{"compound": "B on Si's site with added H near the interface of pseudomorphic Si0.75Ge0.25 on Si(001)", "system": "7.5 Å into the Si from interface 1", "method": "r2SCAN", "remark": "one site in one model; not checked against measurements", "binding energy (positive if bound) relative to interstitial H 6.8 Å into the Si (Fermi level at the VBM of Si0.75Ge0.25) [eV]": 0.86, "binding energy (positive if bound) relative to interstitial H 6.8 Å into the Si (Fermi level at mid-gap of Si0.75Ge0.25) [eV]": 0.86, "binding energy (positive if bound) relative to interstitial H 6.8 Å into the Si (Fermi level at the CBM of Si0.75Ge0.25) [eV]": 0.32}
{"compound": "N on Si's site with added H near the interface of pseudomorphic Si0.5Ge0.5 on Si(001)", "system": "3.1 Å into the Si from interface 1", "method": "r2SCAN", "remark": "one site in one model; not checked against measurements", "binding energy (positive if bound) relative to interstitial H 6.8 Å into the Si (Fermi level at the VBM of Si0.5Ge0.5) [eV]": 2.15, "binding energy (positive if bound) relative to interstitial H 6.8 Å into the Si (Fermi level at mid-gap of Si0.5Ge0.5) [eV]": 2.05, "binding energy (positive if bound) relative to interstitial H 6.8 Å into the Si (Fermi level at the CBM of Si0.5Ge0.5) [eV]": 1.63}